Simulation summary

Q: What does r²SCAN+U, under hydrostatic pressure give for CaCu3O4 (space group Pm-3n)?
A: The bulk modulus under hydrostatic pressure is 166 GPa.

Q: What does r²SCAN, under hydrostatic pressure give for monoclinic Au₈(AsO₄)₇(PO₄) (space group C2)?
A: The bulk modulus under hydrostatic pressure is 21 GPa.

Q: What does r²SCAN+U, under hydrostatic pressure give for orthorhombic LuCuO₃ (space group Pnma)?
A: The bulk modulus under hydrostatic pressure is 145 GPa.

Task: estimate the r²SCAN, under hydrostatic pressure result for beta-Ga₂O₃.
Answer: bulk modulus under hydrostatic pressure 181 GPa